LaAc2ThBi4 (P2/m)
functional: r2SCAN+rVV10
ratio of absorption cross-section to particle volume for a small sphere suspended in water at wavelengths of 400 to 700 nm: 9.6 μm²/μm³
ratio of absorption cross-section to particle volume for a small sphere suspended in water at wavelengths of 700 to 1350 nm: 2.6 μm²/μm³

Y8Sn3AsTe4 (R-3m)
functional: r2SCAN+rVV10
ratio of absorption cross-section to particle volume for a small sphere suspended in water at wavelengths of 400 to 700 nm: 14 μm²/μm³
ratio of absorption cross-section to particle volume for a small sphere suspended in water at wavelengths of 700 to 1350 nm: 5.6 μm²/μm³

DyIrGe$_2$ (Immm)
functional: DFT-r2SCAN
ratio of absorption cross-section to particle volume for a small sphere suspended in water at wavelengths of 400 to 700 nm: 12 μm²/μm³
ratio of absorption cross-section to particle volume for a small sphere suspended in water at wavelengths of 700 to 1350 nm: 7.4 μm²/μm³

ScAsTe (P4/nmm)
functional: DFT-r2SCAN
ratio of absorption cross-section to particle volume for a small sphere suspended in water at wavelengths of 400 to 700 nm: 15 μm²/μm³
ratio of absorption cross-section to particle volume for a small sphere suspended in water at wavelengths of 700 to 1350 nm: 7.4 μm²/μm³

Nb$_3$VMo$_4$ (Pmmm)
functional: DFT-r2SCAN
ratio of absorption cross-section to particle volume for a small sphere suspended in water at wavelengths of 400 to 700 nm: 11 μm²/μm³
ratio of absorption cross-section to particle volume for a small sphere suspended in water at wavelengths of 700 to 1350 nm: 3.8 μm²/μm³

AgGe$_3$Te$_4$ (Imm2)
functional: r2SCAN+rVV10
ratio of absorption cross-section to particle volume for a small sphere suspended in water at wavelengths of 400 to 700 nm: 9.0 μm²/μm³
ratio of absorption cross-section to particle volume for a small sphere suspended in water at wavelengths of 700 to 1350 nm: 2.7 μm²/μm³

PtSnSi (R-3m)
functional: DFT-r2SCAN
ratio of absorption cross-section to particle volume for a small sphere suspended in water at wavelengths of 400 to 700 nm: 18 μm²/μm³
ratio of absorption cross-section to particle volume for a small sphere suspended in water at wavelengths of 700 to 1350 nm: 2.8 μm²/μm³

Chevrel-phase HgMo$_6$S$_8$
functional: DFT-r2SCAN
ratio of absorption cross-section to particle volume for a small sphere suspended in water at wavelengths of 400 to 700 nm: 10 μm²/μm³
ratio of absorption cross-section to particle volume for a small sphere suspended in water at wavelengths of 700 to 1350 nm: 3.4 μm²/μm³

LaNi2Sb2 (P4/nmm)
functional: DFT-r2SCAN
ratio of absorption cross-section to particle volume for a small sphere suspended in water at wavelengths of 400 to 700 nm: 17 μm²/μm³
ratio of absorption cross-section to particle volume for a small sphere suspended in water at wavelengths of 700 to 1350 nm: 7.1 μm²/μm³

ZrIr$_3$ (P6$_3$/mmc)
functional: DFT-r2SCAN
ratio of absorption cross-section to particle volume for a small sphere suspended in water at wavelengths of 400 to 700 nm: 9.2 μm²/μm³
ratio of absorption cross-section to particle volume for a small sphere suspended in water at wavelengths of 700 to 1350 nm: 4.7 μm²/μm³

ScNi$_2$B$_2$C (scandium nickel borocarbide) (I4/mmm)
functional: DFT-r2SCAN
ratio of absorption cross-section to particle volume for a small sphere suspended in water at wavelengths of 400 to 700 nm: 17 μm²/μm³
ratio of absorption cross-section to particle volume for a small sphere suspended in water at wavelengths of 700 to 1350 nm: 5.5 μm²/μm³

Ni$_7$InAs$_2$ (I4/mmm)
functional: DFT-r2SCAN
ratio of absorption cross-section to particle volume for a small sphere suspended in water at wavelengths of 400 to 700 nm: 22 μm²/μm³
ratio of absorption cross-section to particle volume for a small sphere suspended in water at wavelengths of 700 to 1350 nm: 4.4 μm²/μm³

Hf2VRu5B2 (P4/mbm)
functional: DFT-r2SCAN
ratio of absorption cross-section to particle volume for a small sphere suspended in water at wavelengths of 400 to 700 nm: 7.5 μm²/μm³
ratio of absorption cross-section to particle volume for a small sphere suspended in water at wavelengths of 700 to 1350 nm: 2.0 μm²/μm³

Zr$_5$Sn$_3$B (P6$_3$/mcm)
functional: DFT-r2SCAN
ratio of absorption cross-section to particle volume for a small sphere suspended in water at wavelengths of 400 to 700 nm: 12 μm²/μm³
ratio of absorption cross-section to particle volume for a small sphere suspended in water at wavelengths of 700 to 1350 nm: 5.3 μm²/μm³

Ta$_4$N$_5$ (I4/m)
functional: DFT-r2SCAN
ratio of absorption cross-section to particle volume for a small sphere suspended in water at wavelengths of 400 to 700 nm: 27 μm²/μm³
ratio of absorption cross-section to particle volume for a small sphere suspended in water at wavelengths of 700 to 1350 nm: 2.1 μm²/μm³

BaRu2In9 (P6/mmm)
functional: DFT-r2SCAN
ratio of absorption cross-section to particle volume for a small sphere suspended in water at wavelengths of 400 to 700 nm: 12 μm²/μm³
ratio of absorption cross-section to particle volume for a small sphere suspended in water at wavelengths of 700 to 1350 nm: 3.2 μm²/μm³

La3Ni2Ga3 (C2/m)
functional: DFT-r2SCAN
ratio of absorption cross-section to particle volume for a small sphere suspended in water at wavelengths of 400 to 700 nm: 16 μm²/μm³
ratio of absorption cross-section to particle volume for a small sphere suspended in water at wavelengths of 700 to 1350 nm: 4.8 μm²/μm³

Y2MgNi3Ge4 (P-4m2)
functional: DFT-r2SCAN
ratio of absorption cross-section to particle volume for a small sphere suspended in water at wavelengths of 400 to 700 nm: 17 μm²/μm³
ratio of absorption cross-section to particle volume for a small sphere suspended in water at wavelengths of 700 to 1350 nm: 7.8 μm²/μm³

ScZr$_2$ (C2/c)
functional: DFT-r2SCAN
ratio of absorption cross-section to particle volume for a small sphere suspended in water at wavelengths of 400 to 700 nm: 13 μm²/μm³
ratio of absorption cross-section to particle volume for a small sphere suspended in water at wavelengths of 700 to 1350 nm: 4.5 μm²/μm³

La$_4$As$_2$SeS (Imma)
functional: r2SCAN+rVV10
ratio of absorption cross-section to particle volume for a small sphere suspended in water at wavelengths of 400 to 700 nm: 9.2 μm²/μm³
ratio of absorption cross-section to particle volume for a small sphere suspended in water at wavelengths of 700 to 1350 nm: 23 μm²/μm³

NbMnFeGe (F-43m)
functional: DFT-r2SCAN
ratio of absorption cross-section to particle volume for a small sphere suspended in water at wavelengths of 400 to 700 nm: 9.4 μm²/μm³
ratio of absorption cross-section to particle volume for a small sphere suspended in water at wavelengths of 700 to 1350 nm: 4.3 μm²/μm³

BaPd$_2$Al$_9$ (P6/mmm)
functional: DFT-r2SCAN
ratio of absorption cross-section to particle volume for a small sphere suspended in water at wavelengths of 400 to 700 nm: 9.8 μm²/μm³
ratio of absorption cross-section to particle volume for a small sphere suspended in water at wavelengths of 700 to 1350 nm: 3.8 μm²/μm³

Y$_3$Rh$_8$In (R3m)
functional: DFT-r2SCAN
ratio of absorption cross-section to particle volume for a small sphere suspended in water at wavelengths of 400 to 700 nm: 15 μm²/μm³
ratio of absorption cross-section to particle volume for a small sphere suspended in water at wavelengths of 700 to 1350 nm: 3.3 μm²/μm³

Co$_2$Se$_3$ (cobalt(III) selenide) (R-3c)
functional: DFT-r2SCAN
ratio of absorption cross-section to particle volume for a small sphere suspended in water at wavelengths of 400 to 700 nm: 11 μm²/μm³
ratio of absorption cross-section to particle volume for a small sphere suspended in water at wavelengths of 700 to 1350 nm: 4.0 μm²/μm³

AuHf$_4$N$_3$ (P6$_3$/mmc)
functional: DFT-r2SCAN
ratio of absorption cross-section to particle volume for a small sphere suspended in water at wavelengths of 400 to 700 nm: 25 μm²/μm³
ratio of absorption cross-section to particle volume for a small sphere suspended in water at wavelengths of 700 to 1350 nm: 3.7 μm²/μm³

V$_4$GaC$_2$S (P-6m2)
functional: DFT-r2SCAN
ratio of absorption cross-section to particle volume for a small sphere suspended in water at wavelengths of 400 to 700 nm: 14 μm²/μm³
ratio of absorption cross-section to particle volume for a small sphere suspended in water at wavelengths of 700 to 1350 nm: 5.9 μm²/μm³

Y$_2$Au$_3$Ga$_5$ (P-4m2)
functional: DFT-r2SCAN
ratio of absorption cross-section to particle volume for a small sphere suspended in water at wavelengths of 400 to 700 nm: 15 μm²/μm³
ratio of absorption cross-section to particle volume for a small sphere suspended in water at wavelengths of 700 to 1350 nm: 6.5 μm²/μm³

Y$_6$ZnSe$_2$S$_3$ (C2/m)
functional: DFT-r2SCAN
ratio of absorption cross-section to particle volume for a small sphere suspended in water at wavelengths of 400 to 700 nm: 33 μm²/μm³
ratio of absorption cross-section to particle volume for a small sphere suspended in water at wavelengths of 700 to 1350 nm: 8.8 μm²/μm³

Y5In (P4/mmm)
functional: DFT-r2SCAN
ratio of absorption cross-section to particle volume for a small sphere suspended in water at wavelengths of 400 to 700 nm: 18 μm²/μm³
ratio of absorption cross-section to particle volume for a small sphere suspended in water at wavelengths of 700 to 1350 nm: 6.0 μm²/μm³

Mg$_4$RhPt$_2$Au (R-3m)
functional: DFT-r2SCAN
ratio of absorption cross-section to particle volume for a small sphere suspended in water at wavelengths of 400 to 700 nm: 21 μm²/μm³
ratio of absorption cross-section to particle volume for a small sphere suspended in water at wavelengths of 700 to 1350 nm: 4.3 μm²/μm³

MgZnIn (P6$_3$/mmc)
functional: DFT-r2SCAN
ratio of absorption cross-section to particle volume for a small sphere suspended in water at wavelengths of 400 to 700 nm: 5.7 μm²/μm³
ratio of absorption cross-section to particle volume for a small sphere suspended in water at wavelengths of 700 to 1350 nm: 1.3 μm²/μm³

Ba$_2$Ag$_3$AuBi$_4$ (P-4m2)
functional: r2SCAN+rVV10
ratio of absorption cross-section to particle volume for a small sphere suspended in water at wavelengths of 400 to 700 nm: 16 μm²/μm³
ratio of absorption cross-section to particle volume for a small sphere suspended in water at wavelengths of 700 to 1350 nm: 8.0 μm²/μm³